monoclinic HfO2 in P21/c, Mg on Hf's site next to W on Hf's site, charge -1, spin 1/2, about C1 symmetry, nucleus: Hf with 7 O at 2.04 to 2.23 Å, 3.42 Å from the atom with the most spin by PBEsol on HSE06 geometries => net spin on the atom (in its Voronoi cell) 0.007 electrons